Simulation summary

- O interstitial in amorphous InGaZnO₄, charge 0, as a peroxide ion, with O bonded to Ga at 1.95 Å, Ga at 2.16 Å, and O bonded to Zn at 1.99 Å, Ga at 2.03 Å: DFT (r2SCAN) (remark: a learned potential made the glass) internuclear separation of the bonded O–O pair 1.481 angstrom, ω_max of the defect (harmonic, host fixed) 880 cm⁻¹, mean atoms-in-molecules (AIM) charge of that oxygen -0.71 e
- O₂ interstitial in amorphous Ga₂O₃, charge -2, as a peroxide ion, with O bonded to Ga at 1.92 Å, Ga at 2.20 Å, and O bonded to Ga at 1.91 Å, Ga at 2.13 Å: DFT (r2SCAN) (remark: a learned potential made the glass) internuclear separation of the bonded O–O pair 1.477 angstrom, ω_max of the defect (harmonic, host fixed) 875 cm⁻¹, mean atoms-in-molecules (AIM) charge of that oxygen -0.70 e
- peroxo defect of charge +2 arising from hole self-trapping in noncrystalline In-Zn oxide (In:Zn molar ratio 1:1), charge +2, as a peroxide ion, with O bonded to In at 2.15 Å, In at 2.36 Å, and O bonded to Zn at 1.92 Å, Zn at 2.06 Å: DFT (r2SCAN) (remark: a learned potential made the glass) internuclear separation of the bonded O–O pair 1.495 angstrom, ω_max of the defect (harmonic, host fixed) 853 cm⁻¹, mean atoms-in-molecules (AIM) charge of that oxygen -0.69 e
- an interstitial O2 molecule in amorphous In-Ga-Zn oxide (In:Ga:Zn = 4:2:3), charge -2, as a peroxide ion, with O bonded to Zn at 2.11 Å, In at 2.25 Å, and O bonded to Ga at 1.96 Å, In at 2.21 Å: DFT (r2SCAN) (remark: a learned potential made the glass) internuclear separation of the bonded O–O pair 1.479 angstrom, ω_max of the defect (harmonic, host fixed) 874 cm⁻¹, mean atoms-in-molecules (AIM) charge of that oxygen -0.71 e